Simulation summary

Pd2InAl [P63/mmc], interstitial H / r2SCAN / binding energy for single-H insertion -0.28 eV / effective volume of one added hydrogen atom 4.0 Å^3 / total magnetic moment of the cell with one extra H atom relative to the pristine cell 0.00 μ_B
iron nickel gallium germanide (FeNi24Ga4Ge3) [Pm-3m], H_{i} / r2SCAN / binding energy for single-H insertion 0.20 eV / effective volume of one added hydrogen atom 1.8 Å^3 / total magnetic moment of the cell with one extra H atom relative to the pristine cell -1.03 μ_B / net magnetic moment reduction caused by one added H atom 1.03 μ_B